First-principles data

According to LAK on r2SCAN geometries, an O atom (bonded to 3 In at 2.02 to 2.10 Å) in a-In–Ga–Zn–O with cation ratio In:Ga:Zn = 2:2:1 (quenched sample no. 4, free of defects) (remark: such values missed their lab check; a learned potential made the glass) has a C_Q(¹⁷O) of 3.88 MHz.
At the r²SCAN level, an O atom (bonded to 1 Ga and 3 Zn; to 1 Ga and 2 Zn without the defect; 2.50 Å from the defect) at interstitial H (charge -1; as H on metal; nearest metals In at 1.9 Å, Zn at 2.1 Å, Ga at 2.1 Å, Zn at 2.3 Å and In at 3.1 Å) in amorphous InGaZnO₄ (remark: such values missed their lab check; a learned potential made the glass; usually not the lowest form at this charge) shows a C_Q(¹⁷O) of 3.84 MHz and a η (EFG) of 0.56.
At the HSE06 on r2SCAN geometries level, an O atom (bonded to 3 Ga; 3.82 Å from the defect) at an O vacancy (charge +2; the missing O was bonded to 3 Ga; nearest metals Ga at 2.2 Å, Ga at 2.4 Å, Ga at 2.7 Å, Ga at 3.4 Å and Ga at 3.5 Å) in amorphous Ga₂O₃ (remark: such values missed their lab check; a learned potential made the glass) shows a C_Q(¹⁷O) of 5.55 MHz.
According to HSE06 on r2SCAN geometries, an O atom (bonded to 4 In; 3.60 Å from the defect) at an O vacancy (charge +2; the missing O was bonded to 2 In and 1 Ga; nearest metals In at 2.1 Å, In at 2.2 Å, Ga at 2.2 Å, In at 3.2 Å and In at 3.9 Å) in a-In–Ga–Zn–O with cation ratio In:Ga:Zn = 4:1:1 (remark: such values missed their lab check; a learned potential made the glass) has a C_Q(¹⁷O) of -2.19 MHz.